Calculated properties

At the r²SCAN level, an O atom (bonded to 1 In and 2 Ga; to 2 In and 2 Ga without the defect; 2.34 Å from the defect) at interstitial H (charge +1; as a hydroxyl; nearest metals Ga at 2.4 Å, Ga at 2.5 Å, Ga at 2.9 Å, In at 3.0 Å and Ga at 3.1 Å) in indium gallium oxide (amorphous, 1 In per 5 Ga) (remark: such values missed their lab check; a learned potential made the glass; includes a lasting rearrangement of the glass) shows a C_Q (e²qQ/h) of ¹⁷O of 4.21 MHz and a quadrupolar asymmetry parameter ηQ of 0.44.
At the LAK on r2SCAN geometries level, an O atom (neighbours Ga at 1.80 Å (which has 4 O), Ga at 1.85 Å (4 O), In at 2.24 Å (6 O); 1.92 Å from the defect) at an O vacancy (charge +2; the missing O was bonded to 3 Ga; nearest metals Ga at 2.2 Å, Ga at 2.5 Å, Ga at 2.6 Å, Ga at 2.8 Å and Ga at 3.1 Å) in amorphous In-Ga oxide (In:Ga = 2:1) (remark: such values missed their lab check; a learned potential made the glass; the structure isn't a minimum in HSE06) shows a C_Q (e²qQ/h) of ¹⁷O of -5.90 MHz and a quadrupolar asymmetry parameter ηQ of 0.84.
According to LAK on r2SCAN geometries, an O atom (bonded to 1 In and 3 Zn; 3.42 Å from the defect) at interstitial H (charge -1; as a hydroxyl; nearest metals Zn at 2.5 Å, Zn at 2.5 Å, In at 2.7 Å, Zn at 2.7 Å and Zn at 2.8 Å) in amorphous 1:1:4 indium-gallium-zinc oxide (remark: such values missed their lab check; a learned potential made the glass; metals trap two of the electrons, and in HSE06 such forms are almost never as stable as charge +1; includes a lasting rearrangement of the glass) has a C_Q (e²qQ/h) of ¹⁷O of -1.39 MHz.
At the r²SCAN level, an O atom (of a hydroxyl; neighbours Ga at 2.05 Å (which has 6 O), Ga at 2.12 Å (5 O), Ga at 2.19 Å (5 O); H at 0.979 Å; 0.98 Å from the defect) at interstitial H (charge +1; as a hydroxyl; nearest metals Ga at 2.5 Å, Ga at 2.5 Å, Ga at 2.6 Å, Ga at 2.8 Å and Ga at 2.8 Å) in amorphous Ga₂O₃ (a-Ga₂O₃) (remark: such values missed their lab check; a learned potential made the glass) shows a C_Q (e²qQ/h) of ¹⁷O of -5.13 MHz and a quadrupolar asymmetry parameter ηQ of 0.22.
At the LAK on r2SCAN geometries level, an O atom (bonded to 1 In and 2 Ga; 2.88 Å from the defect) at interstitial H (charge -1; as a hydroxyl; nearest metals Ga at 2.3 Å, In at 2.6 Å, In at 2.7 Å, Ga at 2.7 Å and Ga at 2.7 Å) in indium gallium oxide (amorphous, 1 In per 1 Ga) (remark: such values missed their lab check; a learned potential made the glass; metals trap two of the electrons, and in HSE06 such forms are almost never as stable as charge +1; includes a lasting rearrangement of the glass) shows a C_Q (e²qQ/h) of ¹⁷O of 5.79 MHz.
According to r²SCAN, an O atom (bonded to 3 In and 1 Zn; 3.53 Å from the defect) at interstitial H (charge -1; as a hydroxyl; nearest metals Zn at 2.3 Å, Zn at 2.4 Å, Ga at 2.5 Å, Ga at 2.6 Å and Zn at 2.7 Å) in amorphous 2:3:1 indium-gallium-zinc oxide (remark: such values missed their lab check; a learned potential made the glass; metals trap two of the electrons, and in HSE06 such forms are almost never as stable as charge +1) has a C_Q (e²qQ/h) of ¹⁷O of -2.12 MHz and a quadrupolar asymmetry parameter ηQ of 0.70.
At the r²SCAN level, an O atom (bonded to 2 In and 2 Ga at 2.00 to 2.39 Å) in indium gallium oxide (amorphous, 1 In per 2 Ga) (defect-free quenched configuration #4) (remark: such values missed their lab check; a learned potential made the glass) shows a C_Q (e²qQ/h) of ¹⁷O of -2.10 MHz and a quadrupolar asymmetry parameter ηQ of 0.70.
According to r²SCAN, an O atom (bonded to 2 In and 2 Zn; 3.79 Å from the defect) at an O vacancy holding one H (charge +1; as H on metal; the missing O was bonded to 1 In and 3 Zn; nearest metals Zn at 2.0 Å, Zn at 2.2 Å, In at 2.6 Å, Zn at 2.7 Å and Zn at 3.2 Å) in indium zinc oxide (amorphous, 1 In per 5 Zn) (remark: such values missed their lab check; a learned potential made the glass) has a C_Q (e²qQ/h) of ¹⁷O of -1.79 MHz and a quadrupolar asymmetry parameter ηQ of 0.83.